DFT results

SevenNet-l3i5 (machine-learned potential) run on MgZr12Al3 in P4/mmm, In substituting for Al (site 2 of 2), 1 in 6 finished: substitution energy E_sub = 0.3 eV
r2SCAN+rVV10 run on CaZnSi(11-20) surface in #194, t_film = 6.3 Å finished: density of states within about 0.2 eV of the Fermi energy = 0.465 states/eV per atom
DFT-r2SCAN run on ordered RbKCdSn0.5Si0.5 in #38 finished: transverse sound velocity v_t of the polycrystalline aggregate = 1.509 km/s, Debye characteristic temperature from elastic data = 149.7 K
r2SCAN+SOC run on 9R-barium ruthenium trioxide, substitutional sodium impurity at the barium site (site 2 of 2), site fraction 1/6 (remark: doubtful: it includes the strain energy of another functional's geometry) finished: substitution energy E_sub = 3.7 eV
DFT-HSE06 run on Ni3Ag3Sn2 in #166 (remark: doubtful: it includes the strain energy of another functional's geometry) finished: formation enthalpy = 0.0 eV/atom
DFT-HSE06 run on Cd2HgTe3, film, in (010) orientation,, t_film ≈ 14 Å, surface ∥ parent {110}_cubic finished: electron affinity = 3.9 eV
DFT-r2SCAN run on Y5SnS4 in I4/m, (001) surface, 11.2 Å film finished: density of states within about 0.2 eV of the Fermi energy = 0.309 states/eV per atom
DFT-HSE06 run on La2RuFeSi4(0 1 0) surface in #38, t_film = 10.5 Å (remark: doubtful) finished: WF = 3.6 eV
SevenNet-l3i5 (machine-learned potential) run on Rb3NbSe3Te in #160, neutral tellurium antisite on the selenium site, 32-atom cell, chemical potentials of the pure elements finished: energy of formation = 0.6 eV
DFT-PBEsol run on In3GaNAs3 in #1, substitutional lead impurity at the gallium site, site fraction 1/4 finished: substitution energy E_sub = 1.3 eV
MACE-MPA-0 (machine-learned potential) run on NaAlPb2O6 in #146, substitutional palladium impurity at the sodium site, site fraction 1/4 finished: substitution energy E_sub = 2.6 eV
DFT (LDA) run on AuAg14Bi in #38, neutral missing silver atom (site 2 of 7), 32-atom simulation cell finished: density of states within about 0.4 eV of the Fermi energy = 0.302 states/eV per atom
DFT-HSE06 run on K2InCl3 in #71 finished: lattice parameter a = 4.512 Å, unit cell dimension b = 6.371 Å, length of lattice vector c = 13.60 Å, D_calc = 2.543 g/cc, mean NN distance = 3.174 Å, average bond length from In to its 6 closest atoms = 3.221 Å
DFT-HSE06 run on K2LiInAs2 in Cmce, (110) surface, 9.9 Å film finished: calculated smallest direct gap = 1.417 eV
MS0 run on Sc3Ni8In in #156 (remark: doubtful: it includes the strain energy of another functional's geometry) finished: formation enthalpy = -0.4 eV/atom
DFT-r2SCAN run on Co2CuSn4(10-11) surface in #166, t_film = 10.5 Å finished: density of states within about 0.2 eV of the Fermi energy = 0.787 states/eV per atom
HISS run on Ir2NiGe4(0 0 1) surface in #12, t_film = 11.1 Å finished: calculated bandgap = 0.0 eV
MACE-MPA-0 (machine-learned potential) run on FeCoPt4Ni2 in I4/mmm (remark: without LO-TO splitting) finished: highest-frequency Γ mode without LO–TO splitting = 234 1/cm
BEEF-vdW run on HfZrTa2Si2 in I4mm, (100) surface, 5.7 Å film finished: density of states within about 0.2 eV of the Fermi energy = 1.138 states/eV per atom
DFT-r2SCAN run on MoCu3Te4 in P-43m, I substituting for Te, 1 in 16 finished: substitution energy E_sub = 0.7 eV
DFT-HSE06 run on CaRuP in P4/nmm, (101) surface, 10.4 Å film finished: calculated bandgap = 0.0 eV
PBEsol+DMFT run on Sc2ZrPd in #123 finished: largest screened d-shell local moment in the paramagnetic phase = 0.000 μ_B, maximum instantaneous local moment of a d shell = 0.741 μ_B, quasiparticle mass enhancement factor m*/m_b = 1.001
r2SCAN+D4 run on Mg4CuO5 in I4/mmm, (110) surface, 8.4 Å film finished: net magnetic moment μ = 0.1 μB per atom
DFT-HSE06 run on La4IrO7 in C2/m finished: density of states within about 0.4 eV of the Fermi energy = 0.120 states/eV per atom
DFT-PBEsol run on Ba2Sr4Bi3O2(1 0 1) surface in #139, t_film = 9.9 Å finished: mean NN distance = 2.750 Å, geometric slab thickness excluding atomic radii = 9.011 Å, closest atom–atom distance = 2.432 Å
DFT-HSE06 run on Sr2Rh4NiSb3 in P-4m2, neutral Sr-on-Rh antisite (site 3 of 3), 30-atom cell (remark: doubtful) finished: net spin magnetisation per cell = 1.335 μ_B
DFT-PBEsol run on Sr2CaAg2Al7 in #12, substitutional zinc impurity at the aluminum site (6-fold site), site fraction 1/21 finished: substitution energy E_sub = 0.2 eV
DFT-r2SCAN run on Nb2CoNi3 in #194 finished: lattice parameter a = 4.757 Å, length of lattice vector c = 7.820 Å
DFT-r2SCAN run on HfZrCTe in P63mc, P substituting for Te, 1 in 8 finished: density of states within about 0.4 eV of the Fermi energy = 0.210 states/eV per atom
DFT-HSE06 run on TiV2Sb in #131, neutral vanadium antisite on the titanium site, 32-atom cell, chemical potentials of the pure elements (remark: doubtful: it includes the strain energy of another functional's geometry) finished: energy of formation = -0.1 eV
DFT-r2SCAN run on NaSrTa2O6 in #65, neutral hydrogen interstitial, 30-atom simulation cell finished: density of states within about 0.4 eV of the Fermi energy = 0.157 states/eV per atom
DFT-HSE06 run on Ni2AgIn in #187, substitutional copper impurity at the silver site (site 2 of 3), site fraction 1/9 finished: density of states within about 0.4 eV of the Fermi energy = 0.467 states/eV per atom